Simulation summary

1. rhombohedral BaAgCuSi (barium silver copper silicide) [R3m, rhombohedral]: PET-MAD-S 1.6 (machine-learned potential) B_0 53 GPa